Crystal  System  Functional  Remark  Result
amorphous InGaZnO4  O atom (bonded to 1 In, 1 Ga and 1 Zn; 3.45 Å from the defect) at interstitial H (charge -1; as a hydroxyl; nearest metals Ga at 2.5 Å, Ga at 2.5 Å, Ga at 2.8 Å, Ga at 2.9 Å and In at 3.0 Å)  LAK on r2SCAN geometries  such values missed their lab check; a learned potential made the glass; metals trap two of the electrons, and in HSE06 such forms are almost never as stable as charge +1; includes a lasting rearrangement of the glass  ¹⁷O quadrupole coupling constant (C_Q) 4.84 MHz
amorphous In-Ga-Zn-O (In:Ga:Zn = 2:1:2)  O atom (bonded to 1 In, 1 Ga and 2 Zn; 2.69 Å from the defect) at interstitial H (charge +1; as a hydroxyl; nearest metals Zn at 2.4 Å, In at 2.5 Å, Ga at 2.5 Å, Ga at 2.5 Å and Zn at 2.6 Å)  r²SCAN  such values missed their lab check; a learned potential made the glass  ¹⁷O quadrupole coupling constant (C_Q) -1.80 MHz; asymmetry parameter of the nuclear quadrupole interaction 0.10
amorphous In-Ga-O with In:Ga = 3:1  O atom (bonded to 1 In and 2 Ga at 1.84 to 2.08 Å), melt-quench model no. 2, without defects  HSE06 on r2SCAN geometries  such values missed their lab check; a learned potential made the glass  ¹⁷O quadrupole coupling constant (C_Q) 5.89 MHz
amorphous In-Zn-O with In:Zn = 1:5  O atom (bonded to 4 Zn; 3.29 Å from the defect) at interstitial H (charge -1; as a hydroxyl; nearest metals In at 2.3 Å, Zn at 2.4 Å, Zn at 2.5 Å, Zn at 2.5 Å and Zn at 2.6 Å)  HSE06 on r2SCAN geometries  such values missed their lab check; a learned potential made the glass; metals trap two of the electrons, and in HSE06 such forms are almost never as stable as charge +1; the sign means little, as η is near 1  ¹⁷O quadrupole coupling constant (C_Q) -1.08 MHz
amorphous In-Zn-O with In:Zn = 1:3  O atom (bonded to 4 Zn; 3.56 Å from the defect) at interstitial H (charge +1; as a hydroxyl; nearest metals Zn at 2.3 Å, Zn at 2.4 Å, Zn at 2.5 Å, Zn at 2.6 Å and Zn at 2.7 Å)  r²SCAN  such values missed their lab check; a learned potential made the glass  ¹⁷O quadrupole coupling constant (C_Q) -2.26 MHz; asymmetry parameter of the nuclear quadrupole interaction 0.76
amorphous In-Ga-Zn oxide (In:Ga:Zn = 1:4:1)  O atom (bonded to 1 In and 2 Ga at 1.83 to 2.16 Å) (the lower in coupling of 2 such), defect-free, quenched sample 1  HSE06 on r2SCAN geometries  such values missed their lab check; a learned potential made the glass  ¹⁷O quadrupole coupling constant (C_Q) 4.16 MHz
amorphous In-Ga-Zn-O (In:Ga:Zn = 1:1:2)  O atom (bonded to 1 In, 1 Ga and 2 Zn at 1.98 to 2.17 Å), melt-quench model no. 2, without defects  HSE06 on r2SCAN geometries  such values missed their lab check; a learned potential made the glass  ¹⁷O quadrupole coupling constant (C_Q) 2.70 MHz
amorphous In-Ga-Zn oxide (In:Ga:Zn = 1:3:6)  O atom (bonded to 1 In, 1 Ga and 2 Zn; 2.94 Å from the defect) at an O vacancy holding one H (charge -1; as H on metal; the missing O was bonded to 1 In, 2 Ga and 1 Zn; nearest metals Ga at 1.7 Å, Ga at 1.7 Å, Zn at 1.9 Å, In at 2.6 Å and Ga at 3.2 Å)  r²SCAN  such values missed their lab check; a learned potential made the glass; metals trap two of the electrons, and in HSE06 such forms are almost never as stable as charge +1; the sign means little, as η is near 1  ¹⁷O quadrupole coupling constant (C_Q) 1.22 MHz; asymmetry parameter of the nuclear quadrupole interaction 0.93
amorphous In-Ga-Zn-O (In:Ga:Zn = 2:2:1)  O atom (bonded to 2 In and 1 Ga at 1.84 to 2.30 Å), melt-quench model no. 1, without defects  r2SCAN with semicore states  such values missed their lab check; a learned potential made the glass  ¹⁷O quadrupole coupling constant (C_Q) 5.18 MHz
In2O3 (amorphous)  O atom (bonded to 3 In; to 4 In without the defect; 2.59 Å from the defect) at interstitial H (charge -1; as a hydroxyl; nearest metals In at 2.7 Å, In at 2.9 Å, In at 2.9 Å, In at 3.0 Å and In at 3.2 Å)  r²SCAN  such values missed their lab check; a learned potential made the glass; the structure isn't a minimum in HSE06; it may ionize in a larger cell; metals trap two of the electrons, and in HSE06 such forms are almost never as stable as charge +1; includes a lasting rearrangement of the glass  ¹⁷O quadrupole coupling constant (C_Q) -2.21 MHz; asymmetry parameter of the nuclear quadrupole interaction 0.55
amorphous In-Ga-Zn oxide (In:Ga:Zn = 1:1:4)  O atom (bonded to 1 In, 1 Ga and 2 Zn; 2.72 Å from the defect) at interstitial H (charge -1; as H on metal; nearest metals Zn at 1.6 Å, Zn at 2.0 Å, Zn at 2.5 Å, Zn at 2.7 Å and Zn at 3.1 Å)  LAK on r2SCAN geometries  such values missed their lab check; a learned potential made the glass; usually not the lowest form at this charge  ¹⁷O quadrupole coupling constant (C_Q) -2.97 MHz
amorphous In-Ga-Zn-O (In:Ga:Zn = 3:2:1)  O atom (neighbours In at 2.19 Å (which has 6 O), In at 2.19 Å (5 O), In at 2.23 Å (5 O), In at 2.50 Å (6 O), In at 2.54 Å (5 O); 2.64 Å from the defect) at interstitial H (charge -1; as H on metal; nearest metals In at 1.7 Å, In at 2.0 Å, Ga at 2.6 Å, Ga at 2.7 Å and Ga at 3.5 Å)  r²SCAN  such values missed their lab check; a learned potential made the glass; usually not the lowest form at this charge  ¹⁷O quadrupole coupling constant (C_Q) 2.86 MHz; asymmetry parameter of the nuclear quadrupole interaction 0.18
amorphous Ga-Zn-O with Ga:Zn = 1:1  O atom (bonded to 1 Ga and 2 Zn; 3.14 Å from the defect) at an O vacancy holding one H (charge -1; as H on metal; the missing O was bonded to 2 Ga and 2 Zn; nearest metals Ga at 1.3 Å, Zn at 1.8 Å, Zn at 2.1 Å, Zn at 3.2 Å and Zn at 3.4 Å)  LAK on r2SCAN geometries  such values missed their lab check; a learned potential made the glass; metals trap two of the electrons, and in HSE06 such forms are almost never as stable as charge +1  ¹⁷O quadrupole coupling constant (C_Q) 4.52 MHz
Ga2O3 (amorphous)  O atom (bonded to 3 Ga; 2.72 Å from the defect) at an O vacancy (charge 0; the missing O was bonded to 3 Ga; nearest metals Ga at 1.1 Å, Ga at 1.7 Å, Ga at 2.6 Å, Ga at 3.1 Å and Ga at 3.5 Å)  HSE06 on r2SCAN geometries  such values missed their lab check; a learned potential made the glass  ¹⁷O quadrupole coupling constant (C_Q) 6.82 MHz
amorphous In-Ga-Zn oxide (In:Ga:Zn = 4:2:3)  O atom (bonded to 1 In and 2 Zn; 3.65 Å from the defect) at an O vacancy holding one H (charge -1; as H on metal; the missing O was bonded to 3 In and 1 Zn; nearest metals In at 2.2 Å, In at 2.2 Å, Zn at 2.3 Å, In at 2.3 Å and Ga at 3.2 Å)  r²SCAN  such values missed their lab check; a learned potential made the glass; it may ionize in a larger cell; metals trap two of the electrons, and in HSE06 such forms are almost never as stable as charge +1  ¹⁷O quadrupole coupling constant (C_Q) 4.07 MHz; asymmetry parameter of the nuclear quadrupole interaction 0.76
amorphous Ga-Zn oxide (Ga:Zn = 1:5)  O atom (bonded to 1 Ga and 3 Zn; 2.91 Å from the defect) at an O vacancy holding one H (charge -1; as H on metal; the missing O was bonded to 4 Zn; nearest metals Zn at 1.7 Å, Zn at 2.1 Å, Zn at 2.2 Å, Zn at 2.7 Å and Ga at 3.1 Å)  r²SCAN  such values missed their lab check; a learned potential made the glass; it may ionize in a larger cell; metals trap two of the electrons, and in HSE06 such forms are almost never as stable as charge +1  ¹⁷O quadrupole coupling constant (C_Q) 2.49 MHz; asymmetry parameter of the nuclear quadrupole interaction 0.15
amorphous In-Zn-O with In:Zn = 1:1  O atom (bonded to 2 In and 2 Zn at 1.99 to 2.24 Å), melt-quench model no. 2, without defects  r²SCAN  such values missed their lab check; a learned potential made the glass  ¹⁷O quadrupole coupling constant (C_Q) -1.51 MHz; asymmetry parameter of the nuclear quadrupole interaction 0.52
amorphous In-Ga-Zn-O (In:Ga:Zn = 5:1:6)  O atom (bonded to 2 In and 2 Zn; 2.87 Å from the defect) at an O vacancy holding two H (charge 0; as two H on metals; the missing O was bonded to 3 In; nearest metals In at 2.0 Å, In at 2.4 Å, In at 2.5 Å, In at 2.6 Å and In at 3.1 Å)  HSE06 on r2SCAN geometries  such values missed their lab check; a learned potential made the glass; includes a lasting rearrangement of the glass  ¹⁷O quadrupole coupling constant (C_Q) -1.41 MHz
amorphous In-Ga-Zn-O (In:Ga:Zn = 3:1:1)  O atom (bonded to 3 In and 1 Ga at 1.88 to 2.42 Å), melt-quench model no. 1, without defects  r2SCAN with semicore states  such values missed their lab check; a learned potential made the glass  ¹⁷O quadrupole coupling constant (C_Q) 3.15 MHz
amorphous In-Ga-Zn-O (In:Ga:Zn = 1:2:1)  O atom (bonded to 2 In and 2 Ga; 3.67 Å from the defect) at an O vacancy (charge 0; the missing O was bonded to 1 In, 1 Ga and 1 Zn; nearest metals Ga at 1.6 Å, Zn at 1.8 Å, In at 2.0 Å, Zn at 3.4 Å and Ga at 3.5 Å)  HSE06 on r2SCAN geometries  such values missed their lab check; a learned potential made the glass  ¹⁷O quadrupole coupling constant (C_Q) 3.50 MHz
amorphous Ga-Zn-O with Ga:Zn = 2:1  O atom (bonded to 1 Ga and 2 Zn at 1.83 to 1.93 Å), melt-quench model no. 2, without defects  r2SCAN with semicore states  such values missed their lab check; a learned potential made the glass  ¹⁷O quadrupole coupling constant (C_Q) 5.79 MHz
amorphous In-Ga-Zn-O (In:Ga:Zn = 3:1:2)  O atom (of a hydroxyl; neighbours Ga at 1.91 Å (which has 5 O), Zn at 2.02 Å (4 O); H at 0.989 Å; 0.99 Å from the defect) at interstitial H (charge -1; as a hydroxyl; nearest metals Zn at 2.3 Å, Ga at 2.4 Å, Zn at 2.7 Å, In at 2.8 Å and Ga at 2.8 Å)  r²SCAN  such values missed their lab check; a learned potential made the glass; it may ionize in a larger cell; metals trap two of the electrons, and in HSE06 such forms are almost never as stable as charge +1; includes a lasting rearrangement of the glass  ¹⁷O quadrupole coupling constant (C_Q) -4.91 MHz; asymmetry parameter of the nuclear quadrupole interaction 0.28
amorphous In-Ga-Zn-O (In:Ga:Zn = 1:3:2)  O atom (bonded to 2 Ga and 1 Zn; 2.63 Å from the defect) at an O vacancy holding one H (charge -1; as H on metal; the missing O was bonded to 1 In, 1 Ga and 1 Zn; nearest metals Zn at 1.5 Å, Ga at 1.6 Å, In at 2.4 Å, Ga at 3.1 Å and Zn at 3.3 Å)  r²SCAN  such values missed their lab check; a learned potential made the glass; the structure isn't a minimum in HSE06; metals trap two of the electrons, and in HSE06 such forms are almost never as stable as charge +1  ¹⁷O quadrupole coupling constant (C_Q) 4.15 MHz; asymmetry parameter of the nuclear quadrupole interaction 0.64
amorphous In-Ga-Zn-O (In:Ga:Zn = 5:1:3)  O atom (bonded to 3 In and 1 Zn; to 3 In without the defect; 3.73 Å from the defect) at an O vacancy holding one H (charge -1; as H on metal; the missing O was bonded to 3 In and 1 Zn; nearest metals In at 1.7 Å, Zn at 2.1 Å, In at 2.5 Å, In at 2.6 Å and In at 3.4 Å)  r²SCAN  such values missed their lab check; a learned potential made the glass; it may ionize in a larger cell; metals trap two of the electrons, and in HSE06 such forms are almost never as stable as charge +1  ¹⁷O quadrupole coupling constant (C_Q) 2.34 MHz; asymmetry parameter of the nuclear quadrupole interaction 0.74